Simulation summary

| Crystal | Symmetry | System | Theory | Remark | Result |
|---|---|---|---|---|---|
| TlGdTe2 | No. 166 | (10-14) surface, Te termination above TlGd, from the bulk band edges | hybrid DFT (HSE06) | - | ionization potential 4.0 eV |
| Li2AuGe | No. 216 | (111) surface, Li termination above Ge and, on the other side, Li termination above Au | DFT (r2SCAN) | - | averaged surface energy E_surf 0.59 J/m²; half the trace of the mean surface stress tensor (tensile positive) 0.3 N/m |
| ZnTi(BO3)2 | No. 14 | O monovacancy, on the 4e position, fractional coordinates 0.06, 0.67, 0.9 | r2SCAN with HSE06 band edges | further charges may be stable | ε(1+/2+) − Ev 3.46 eV; Ec − ε(1+/2+) 0.93 eV; ε(0/1+) − Ev 3.50 eV; Ec − ε(0/1+) 0.89 eV |
| monoclinic GeP | - | P-site C, atomic position 4i: 0.34, 0, 0.32 | r2SCAN+rVV10 with HSE06 band edges | - | ε(1-/0) − Ev 0.31 eV; Ec − ε(1-/0) 0.80 eV |
| BaAsSe3 | No. 14 | Se-site Cl, Wyckoff site 4e at 0.13, 0.19, 0.95, growth conditions giving the lowest defect formation energy | r2SCAN+rVV10 with HSE06 band edges | - | defect formation energy with EF halfway between the VBM and CBM 1.23 eV |
| KSi2P3 | No. 15 | (11-1) surface, Si termination above 2 P and 2 P, from the bulk band edges | DFT (r2SCAN) | - | ionization potential 5.0 eV |
| Na2Ba2UO2S4 | No. 2 | Na monovacancy, at the defect's most favorable μ limit | r2SCAN with HSE06 band edges | further charges may be stable | defect formation energy with EF halfway between the VBM and CBM 0.70 eV |
| sphalerite ZnTe | - | H-vacancy pair (H_{i}–V_{Te}) | hybrid DFT (HSE06) | v_Te–H_i can rearrange into a lower defect; v_Te can rearrange into a lower defect | Eb (Fermi energy at the valence band edge, > 0 is attractive) -0.04 eV; Eb (Fermi energy at mid-gap, > 0 is attractive) 2.09 eV; Eb (neutral defects, > 0 is attractive) 1.71 eV |